DFT results

Formula & Space group & Theory & V/N [Å3/atom] \\
\hline
TiZr2S2Se4 & C2/m, #12 & rev-vdW-DF2 & 23.5 \\